Computed values

formula	space group	method	result
Y2RuPtC	P4/mmm	r2SCAN	avg. Bader vol. (Y) 14.4 Å³; avg. Bader vol. (Ru) 20.8 Å³; avg. Bader vol. (Pt) 30.9 Å³; avg. Bader vol. (C) 12.1 Å³
Zr5Co2	C2/c	r2SCAN	avg. Bader vol. (Zr) 18.5 Å³; avg. Bader vol. (Co) 22.8 Å³
Ga2GePo	#122	r2SCAN+rVV10	avg. Bader vol. (Ga) 20.8 Å³; avg. Bader vol. (Ge) 26.9 Å³; avg. Bader vol. (Po) 41.4 Å³
HfCuZn2	#63	r2SCAN	avg. Bader vol. (Hf) 15.1 Å³; avg. Bader vol. (Cu) 15.2 Å³; avg. Bader vol. (Zn) 15.0 Å³